Calculated properties

Q: What does r2SCAN+SOC give for monoclinic Mo$_{3}$W$_{6}$Nb$_{2}$ (C2/m)?
A: The density of states within about 0.4 eV of the Fermi level is 0.449 states/eV per atom.

Task: estimate the GGA-PBEsol result for Ga$_\text{Al}$ in tetragonal AlNi$_{4}$La$_{2}$P$_{3}$ (P$\bar{4}$m2) (1 of 4 replaced).
Answer: density of states within about 0.4 eV of the Fermi level 0.562 states/eV per atom

Task: estimate the r²SCAN result for O$_\text{i}^{0}$ in tetragonal In$_{8}$ZnMg$_{2}$ (P4/mmm) (supercell size: 33 atoms).
Answer: density of states within about 0.4 eV of the Fermi level 0.379 states/eV per atom

Task: estimate the GGA-PBEsol result for Os substituting for Fe in ScFeAl5 (P4/mmm) (1 in 4).
Answer: density of states within about 0.4 eV of the Fermi level 0.417 states/eV per atom

Q: What does r2SCAN+SOC give for Al$_\text{La}^{0}$ (site 1 of 4) in tetragonal Sn$_{2}$AlLa$_{9}$ (P4/mmm) (supercell size: 24 atoms)?
A: The density of states within about 0.4 eV of the Fermi level is 1.076 states/eV per atom.

Q: What does LDA give for Ti$_\text{V}$ in tetragonal W$_{5}$V$_{4}$ (I4/mmm) (8.33% Ti-doped) (remark: doubtful)?
A: The density of states within about 0.4 eV of the Fermi level is 0.858 states/eV per atom.

Q: What does vdW-DF-cx give for Ti$_\text{Nb}$ (next to 2 Al, 6 Mo and 6 Nb) in monoclinic AlMo$_{5}$Nb$_{6}$ (C2/m) (1 of 12 replaced)?
A: The density of states within about 0.4 eV of the Fermi level is 0.688 states/eV per atom.

Task: estimate the HSE06+D3(BJ) result for P$_\text{O}$ in tetragonal CoSr$_{2}$O$_{2}$Br$_{2}$ (I4/mmm) (1 of 10 replaced).
Answer: density of states within about 0.4 eV of the Fermi level 0.002 states/eV per atom, net spin moment of the cell 14 μB and largest spin moment on one atom 2.608 μB

Task: estimate the HSE result for hexagonal CuPdLa$_{2}$Ge$_{2}$ (P$\bar{6}$m2).
Answer: density of states within about 0.4 eV of the Fermi level 0.370 states/eV per atom

Q: What does rev-vdW-DF2 give for V$_\text{Cu}^{0}$ in cubic CuNi$_{4}$Ta (F$\bar{4}$3m) (supercell size: 24 atoms)?
A: The density of states within about 0.4 eV of the Fermi level is 0.719 states/eV per atom.

Task: estimate the mBEEF result for Sc substituting for Ti (site 1 of 3) in Ti3Ta4NbC4 (P3m1) (16.7% Sc).
Answer: density of states within about 0.4 eV of the Fermi level 0.638 states/eV per atom

Task: estimate the MS-B86bl result for Ga$_\text{Cu}$ in L12 Cu$_{3}$Au (Pm$\bar{3}$m) (1 of 24 replaced) (remark: doubtful).
Answer: density of states within about 0.4 eV of the Fermi level 0.301 states/eV per atom